Simulation summary

BiInF8 (space group P6222); HSE06; calculated Eg: 3.77 eV